First-principles data

amorphous Ga2O3, metal atom (of those within 4 Å) whose 1s level changes most at an O vacancy (charge +2)
functional: LAK on r2SCAN geometries
remark: such values missed their lab check; a learned potential made the glass; some sites aren't minima in HSE06; some sites include a lasting rearrangement of the glass
average absolute value of e²qQ/h (C_Q) for ⁷¹Ga at 16 such sites occupied by gallium: 27.6 MHz
min abs(C_Q) of ⁷¹Ga for 16 sites with Ga as that atom: 9.6 MHz
magnitude of the strongest ⁷¹Ga NMR quadrupolar coupling C_Q among 16 such Ga sites: 53.4 MHz
standard deviation (1σ) of the magnitude of the ⁷¹Ga quadrupolar coupling constant C_Q over 16 sites where that atom is Ga: 13.1 MHz
size of the quadrupole coupling C_Q of ⁷¹Ga (mean over the 12 sites where it's bonded to 4 O): 30.4 MHz
size of the quadrupole coupling C_Q of ⁷¹Ga (mean over the 3 sites where it's bonded to 5 O): 17.0 MHz

amorphous SiOCN with 11% H (modelled as Si40O40N18C10H14), reaction Si-N + HCl → Si-Cl + H-N of one molecule with one Si-N bond, mean over 3 typical bonds
functional: r2SCAN on r2SCAN+rVV10 geometries
remark: barely checked against measurements; the glass is a bond-switching model; probably about 0.2 eV too low, to judge by coupled cluster on molecules; many such bonds gave no path; at some sites the attacked bond doesn't fully break
TS energy (relative to the isolated molecule and bare glass): 1.74 eV
barrier height from the molecule's lowest-energy configuration adjacent to the bond: 1.46 eV